Computed values

Compound; Case; Method; Remark; Segregation energy, E_seg = E(segregated) − E(most stable site in bulk Mo) [eV]
asymmetric high-angle grain boundary in bcc Mo, Σ33 (-2 -13 5)/(-3 -3 2), 33.6°, with interstitial C impurity; site ranked 2 of 76 by stability with a machine-learned interatomic potential (1 = most stable), 0.72 solute atoms/nm²; r²SCAN; not checked against measurements; -2.16